Calculated properties

formula, theory, remark, result
TiN(001) on HfSiO4(101) (zircon type), r2SCAN+rVV10 with HSE06 band edges, -, electron barrier 3.03 eV
Fm-3m Al(100) on F-43m BN(110), r2SCAN+rVV10 with HSE06 band edges, this method failed a lab check: a barrier's change between two metals on one substrate, electron barrier 3.07 eV; hole barrier 2.72 eV
R-3m Y2C(10-14) on P4/nmm BiOI(001), r2SCAN+rVV10 with HSE06 band edges, this method failed a lab check: a barrier's change between two metals on one substrate, electron barrier -0.289 eV; hole barrier 2.30 eV
P6_3/mmc Mg(10-11) on Fm-3m HoN(100), r2SCAN+rVV10 with HSE06 band edges, this method failed a lab check: a barrier's change between two metals on one substrate; 4f levels left out, electron barrier -0.335 eV; hole barrier 1.16 eV
LaSi/Si(001) Schottky junction, r2SCAN with HSE06 band edges, -, electron barrier 0.222 eV; hole barrier 0.897 eV
Fm-3m Cu(110) on Fm-3m SrF2(111), r2SCAN+rVV10 with HSE06 band edges, this method failed a lab check: a barrier's change between two metals on one substrate, electron barrier 2.85 eV; hole barrier 6.22 eV
Im-3m K(110) on P-6m2 InSe(0001), r2SCAN+rVV10 with HSE06 band edges, this method failed a lab check: a barrier's change between two metals on one substrate, electron barrier 0.0580 eV; hole barrier 1.04 eV
Pm-3m PrCd(100) on Cc Ga2S3(010), r2SCAN+rVV10 with HSE06 band edges, this method failed a lab check: a barrier's change between two metals on one substrate; 4f levels left out, electron barrier 0.957 eV; hole barrier 2.02 eV